Computed values

| crystal | space group | system | method | remark | result |
|---|---|---|---|---|---|
| Ge5Si5C2 | P3m1 | neutral Si vacancy (next to 3 C and 1 Ge), 36-atom cell | HSE06 | doubtful | total magnetic moment per cell 0.500 μB; maximum site-projected spin moment 0.052 μB |
| rhombohedral ordered Cd0.75Zn0.25S0.25Te0.75(11-20) | R3m | 11.0 Å film | optPBE-vdW | - | calculated E_g^dir 1.207 eV |
| Au4Ag4GaSn | C2 | - | PET-MAD-S 1.6 (machine-learned potential) | - | compression modulus 90 GPa |
| monoclinic HfMoSb4 | Cm | neutral Sb vacancy (next to 1 Hf, 2 Mo and 3 Sb), 48-atom cell, from the pure elements | PET-OMat-S (machine-learned potential) | - | E_form 1.59 eV |
| tetragonal Sm2BiO2 | I4/mmm | - | HSE06 | - | density of electronic states g(E) within roughly 0.2 eV on either side of the Fermi level 0.163 states/eV per atom; spin polarisation near the Fermi level 29.78 %; maximum site-projected spin moment 4.891 μB |
| LaRhAl11 | P-1 | neutral Rh interstitial, 26-atom cell | r²SCAN-L | - | density of electronic states g(E) within roughly 0.4 eV on either side of the Fermi level 0.386 states/eV per atom |
| rhombohedral Sn2Si4CGe5 | R3 | - | PET-OMat-S (machine-learned potential) | - | formation enthalpy 0.23 eV per atom |
| orthorhombic TiCuAl6 | Cmmm | neutral Ti vacancy, 32-atom cell, from the pure elements | PET-OMAD-S (machine-learned potential) | - | E_form 2.42 eV |
| MnCoPdNi | P42/mmc | neutral Mn vacancy, 32-atom cell, from the pure elements | r²SCAN | doubtful: it includes the strain energy of another functional's geometry | E_form 1.99 eV |
| Y2Pt4NiGa3 | C222 | Al substituting for Pt (site 2 of 3), 1 in 12 | r²SCAN | - | a-axis length 5.683 Å; unit cell dimension b 5.713 Å; unit-cell edge length c 10.97 Å; mean distance between the dopant and its 8 nearest neighbours 2.678 Å; relative change in volume per atom 0.141 % |
| orthorhombic Ti7As2S2 | Imm2 | neutral S vacancy, 33-atom cell | r²SCAN | - | density of electronic states g(E) within roughly 0.4 eV on either side of the Fermi level 0.721 states/eV per atom |
| In8Al | - | (100) surface slab, about 10 Å thick, with Cd for the outermost In | r²SCAN | - | calculated band gap 0.00 eV |